Q: What does r2SCAN meta-GGA give for trigonal Sn$_3$S$_2$Se (P$\bar{3}$m1)?
A: The B$_0$ is 56 GPa.

Task: estimate the DFT-LDA result for trigonal ordered HgSe$_{0.5}$Te$_{0.5}$ (P3m1).
Answer: B$_0$ 51 GPa